Computed values

evGW@r²SCAN run on Rb2SBr4 in I4/mmm, #139 finished: theoretical band gap = 5.12 eV
DFT-HSE06 run on Zr3Pt2NiGe3 in P3m1, #156, +0.5% (11-20) biaxial strain finished: theoretical band gap = 1.11 eV
DFT-PBEsol run on SrCuInS3 in Cmcm, #63, uniaxial [001] strain of -0.5% finished: theoretical band gap = 0.58 eV
TM run on Na2MnF6 in P-31m, #162, ferromagnetic finished: theoretical band gap = 2.82 eV
HSE06+D3(BJ) run on C7H8Se in P21, #4, at 1 GPa finished: theoretical band gap = 4.06 eV
DFT-HSE06 run on NaIn2Cl3 in Immm, #71 finished: theoretical band gap = 2.39 eV
HSE03 run on Ti2GaAl3 in R-3m, on the lattice of Hf2GaAl3 finished: theoretical band gap = 0.00 eV
DSH run on Pb2HgO2Cl2 in C2/m, #12 finished: theoretical band gap = 3.74 eV
DFT-HSE06 run on Zr3TiSb4 in P-6m2, #187, P-6m2-ordered, unlike-pair fraction 50% finished: theoretical band gap = 0.00 eV
optB86b-vdW run on L12 PtNi3 in Pm-3m, #221, uniaxial [110] strain of +3% finished: theoretical band gap = 0.00 eV
HISS run on Hf2CoIn in P4/mmm, #123, ferromagnetic finished: theoretical band gap = 0.00 eV
GW (G0W0 from r²SCAN) run on Ba2MnS3 in Pnma, #62, in the unit cell of Ba2ZnS3 finished: theoretical band gap = 2.28 eV